{"compound": "wurtzite GaN co-doped with Be (12.5% of cation sites) and Sn (12.5% of cation sites)", "system": "no applied stress, one quasirandom Ga36Be6Sn6N48 supercell, lowest-energy route found for polarity inversion of 48 f.u., path unconstrained", "method": "PBEsol", "remark": "not checked against measurements", "switching barrier [meV per formula unit]": 103.8}
{"compound": "wz-AlN containing Mg and Hf at overall cation-site fractions of 25% and 25%, with both dopants limited to every other (0001) cation layer", "system": "lowest unconstrained ferroelectric switching pathway identified for 48 f.u., Al24Mg12Hf12N48 supercell, zero external stress", "method": "PBEsol", "remark": "not checked against measurements", "switching barrier [meV per formula unit]": 25.5}